Simulation summary

Compound	Space group	System	Functional	Result
silicon-III	-	(111) plane strained biaxially by -1%	GGA-PBEsol	energy relative to the unstrained structure 2.157 meV/atom; direction-averaged in-plane stress σ_ip (positive for tension) -1.898 GPa
Ca6ZrSe8	Fm-3m	-1.2% biaxial strain in the (111) plane	PET-OMat-S (machine-learned potential)	energy relative to the unstrained structure 2.032 meV/atom; direction-averaged in-plane stress σ_ip (positive for tension) -0.998 GPa
γ-nickel orthosilicate	-	(110) plane strained biaxially by +0.8%	SevenNet-0 (machine-learned potential)	energy relative to the unstrained structure 1.118 meV/atom; direction-averaged in-plane stress σ_ip (positive for tension) 2.339 GPa
Cu2InGaSe2S2	Fmm2	-2.25% uniaxial strain along [010]	r2SCAN meta-GGA	energy relative to the unstrained structure 3.313 meV/atom; uniaxial normal stress (compression negative) -2.202 GPa
Al5P3BiSb	#160	sheared by +3.6% between the [1-100] and [0001] axes	HSE06 hybrid DFT	energy relative to the unstrained structure 3.180 meV/atom; shearing stress 1.155 GPa
B2 CoFe	-	(111) plane strained biaxially by -3%	EAM (force field)	energy relative to the unstrained structure 27.59 meV/atom; direction-averaged in-plane stress σ_ip (positive for tension) -13.49 GPa
SnGeSeTe	#160	(0001) plane strained biaxially by +3%	BEEF-vdW	energy relative to the unstrained structure 10.29 meV/atom; direction-averaged in-plane stress σ_ip (positive for tension) 1.837 GPa
Sr3CaBr8	#139	[001] axis strained uniaxially by -1.5%	PET-MAD-S 1.6 (machine-learned potential)	energy relative to the unstrained structure 1.616 meV/atom; uniaxial normal stress (compression negative) -1.042 GPa
silver tetracyanoborate	#215	[111] axis strained uniaxially by +2.25%	GGA-PBEsol	energy relative to the unstrained structure 0.584 meV/atom; uniaxial normal stress (compression negative) 0.460 GPa
gallium(II) sulfide	#166	sheared by +0.75% between the [11-20] and [0001] axes	PET-OMat-S+D3(BJ) (machine-learned potential)	energy relative to the unstrained structure 0.047 meV/atom; shearing stress 0.081 GPa
CsRbTeF6	#143	(0001) plane strained biaxially by -1%	DFT-LDA	energy relative to the unstrained structure 0.242 meV/atom; direction-averaged in-plane stress σ_ip (positive for tension) -0.159 GPa
TeSe2	#12	(100) plane strained biaxially by -4.5%	r2SCAN+D3(BJ)	energy relative to the unstrained structure 37.04 meV/atom; direction-averaged in-plane stress σ_ip (positive for tension) -3.830 GPa
A15 trivanadium silicide	#223	+1.6% strain along [111], no Poisson relaxation	MACE-MPA-0 (machine-learned potential)	energy relative to the unstrained structure 2.491 meV/atom; uniaxial normal stress (compression negative) 3.809 GPa
half-Heusler TaIrGe	-	(110) plane strained biaxially by -2%	r2SCAN meta-GGA	energy relative to the unstrained structure 17.09 meV/atom; direction-averaged in-plane stress σ_ip (positive for tension) -7.942 GPa
Cd3ZnO4	#215	(110) plane strained biaxially by -0.5%	WC	energy relative to the unstrained structure 0.284 meV/atom; direction-averaged in-plane stress σ_ip (positive for tension) -0.606 GPa
MgHg6Te7	R3m	-0.8% uniaxial strain along [0001]	GGA-PBEsol	energy relative to the unstrained structure 0.327 meV/atom; uniaxial normal stress (compression negative) -0.389 GPa
tantalum tetratelluride	#124	[001] axis strained uniaxially by -0.8%	GGA-PBEsol	energy relative to the unstrained structure 0.580 meV/atom; uniaxial normal stress (compression negative) -0.789 GPa
4H-silicon carbide	-	(10-10) plane strained biaxially by +1%	GFN1-xTB (tight binding)	energy relative to the unstrained structure 3.157 meV/atom; direction-averaged in-plane stress σ_ip (positive for tension) 4.427 GPa
Ga3AlN4	I-42m	+2.4% biaxial strain in the (001) plane	r2SCAN meta-GGA	energy relative to the unstrained structure 10.32 meV/atom; direction-averaged in-plane stress σ_ip (positive for tension) 6.123 GPa
Ba5P4	#64	(001) in-plane biaxial strain of +3%, no out-of-plane cell relaxation	CHGNet 0.3.0+D3(BJ) (machine-learned potential)	energy relative to the unstrained structure 9.676 meV/atom; direction-averaged in-plane stress σ_ip (positive for tension) 1.536 GPa
L10 VPt	-	[001] axis strained uniaxially by -1%	MEAM (force field)	energy relative to the unstrained structure 2.714 meV/atom; uniaxial normal stress (compression negative) -6.474 GPa
cubic aluminum phosphide	-	(111) in-plane biaxial strain of -2.4%, no out-of-plane cell relaxation	DFT-LDA	energy relative to the unstrained structure 16.83 meV/atom; direction-averaged in-plane stress σ_ip (positive for tension) -5.851 GPa
kotulskite (palladium monotelluride)	-	[1-100] axis strained uniaxially by +1.2%	PET-OMat-S (machine-learned potential)	energy relative to the unstrained structure 0.579 meV/atom; uniaxial normal stress (compression negative) 0.721 GPa
InAlN2	Pmc21	-1.6% biaxial strain in the (010) plane	SevenNet-0 (machine-learned potential)	energy relative to the unstrained structure 6.185 meV/atom; direction-averaged in-plane stress σ_ip (positive for tension) -4.762 GPa
SnSiGe2	#156	[1-100] axis strained uniaxially by +3%	HSE06 hybrid DFT	energy relative to the unstrained structure 9.364 meV/atom; uniaxial normal stress (compression negative) 3.245 GPa
LiInSSe	#24	[100] axis strained uniaxially by -1.5%	r2SCAN meta-GGA	energy relative to the unstrained structure 0.413 meV/atom; uniaxial normal stress (compression negative) -0.353 GPa
Mg2SnS3O	#8	sheared by +1.8% between the [001] and [010] axes	r2SCAN meta-GGA	energy relative to the unstrained structure 0.443 meV/atom; shearing stress 0.368 GPa
ScAlN2	#141	(001) plane strained biaxially by +1.5%	r2SCAN meta-GGA	energy relative to the unstrained structure 5.096 meV/atom; direction-averaged in-plane stress σ_ip (positive for tension) 5.551 GPa
W3VCN	#44	(010) plane strained biaxially by +3%	PET-MAD-S 1.6 (machine-learned potential)	energy relative to the unstrained structure 32.60 meV/atom; direction-averaged in-plane stress σ_ip (positive for tension) 13.03 GPa
Ti2Mo2S5Se3	#156	sheared by +2.25% between the [11-20] and [1-100] axes	GFN1-xTB (tight binding)	energy relative to the unstrained structure 1.168 meV/atom; shearing stress 0.888 GPa
ScAuGe	#216	+1.6% strain along [111], no Poisson relaxation	GGA-PBEsol	energy relative to the unstrained structure 2.765 meV/atom; uniaxial normal stress (compression negative) 2.900 GPa
CdHgSTe	Cm	+3.6% shear strain between [010] and [001]	Stillinger-Weber (force field)	energy relative to the unstrained structure 2.771 meV/atom; shearing stress 0.849 GPa